Simulation summary

According to SOGGA, Fe5Pb (space group P2/m) has a computed bandgap energy of 0.00 eV.
According to r2SCAN meta-GGA, a (110)-oriented surface of MnGa2O4 (manganese gallate) (space group No. 12) (5.7 Å thin film) (remark: not the ground state) has a computed bandgap energy of 0.87 eV.
According to BEEF-vdW, a SnGe3(100) slab (space group No. 5) (H-capped slab of thickness 4.2 Å) has a computed bandgap energy of 1.66 eV.
According to HISS+SOC, a (10-10) film of CaHgSn (t ≈ 8 Å, outermost Hg atoms replaced with Ag) has a computed bandgap energy of 0.00 eV.
At the HISS level, Ta4CN (space group C2/m) shows a computed bandgap energy of 0.00 eV.
At the HSE06 hybrid DFT level, a ZrTaSi(100) slab (space group No. 129) (3.8 Å thin film) shows a computed bandgap energy of 0.00 eV.
According to DFT-LDA, IrRu3Cu2 (space group No. 164) has a computed bandgap energy of 0.00 eV.
At the HISS level, a (100) film of AgZnVO4 (t ≈ 8 Å, outermost O atoms replaced with Se) shows a computed bandgap energy of 2.72 eV.
According to PBEsol+SOC, ZrTaCoNi3 (space group No. 160) has a computed bandgap energy of 0.00 eV.
At the HSE06+D3(BJ) level, NiV2Se6 (space group No. 12) shows a computed bandgap energy of 0.00 eV.
At the HSEsol level, the (110) surface of Pb4GeTe5 (space group I4) (14.2 Å film) shows a computed bandgap energy of 1.55 eV.
At the DFT (PBEsol) level, a Ta2Ru5As(100) slab (space group No. 55) (8.1 Å thin film) shows a computed bandgap energy of 0.00 eV.
At the HSE06 hybrid DFT level, a (110) film of ScZrPtPd (about 9 Å thick, with Ni for the outermost Pd) shows a computed bandgap energy of 0.00 eV.
At the HISS level, the (100) surface of Sr2ZnPAs (space group P21/m) (14.1 Å film) shows a computed bandgap energy of 1.35 eV.
According to vdW-DF-cx, a (110) film of Pd2Au8Ag (approximately 8 Å thick, indexed in the ordered unit cell, with Cu on the outermost Au sites) has a computed bandgap energy of 0.00 eV.
At the HSE06+D3 level, a sheet of LaFI2 (space group No. 194) (2 monolayers) shows a computed bandgap energy of 3.80 eV.
According to DFT (PBEsol), a CdHgZnS3(100) slab (space group No. 4) (12.0 Å thin film) has a computed bandgap energy of 1.37 eV.
At the HSE06 hybrid DFT level, Ti2TaGe (space group No. 123) shows a computed bandgap energy of 0.00 eV.
At the HSE06 hybrid DFT level, LiSrBi (space group No. 62) shows a computed bandgap energy of 1.07 eV.
According to GW (G₀W₀@r²SCAN), CdI2-type VBr2 (space group P-3m1) (remark: not the ground state) has a computed bandgap energy of 3.83 eV.
At the HSE06 hybrid DFT level, Sc2SiGeO7 (space group P21) shows a computed bandgap energy of 6.57 eV.
At the HSE06 hybrid DFT level, the (110) surface of Ga2PBi (space group I-42d) (6.2 Å film) shows a computed bandgap energy of 0.43 eV.
According to HSE12s, Ba3PdPt2Mn3Ga3 (space group No. 8) has a computed bandgap energy of 0.00 eV.
At the optB88-vdW level, a BaMn2PAs(100) slab (space group No. 107) (5.7 Å thin film) shows a computed bandgap energy of 0.00 eV.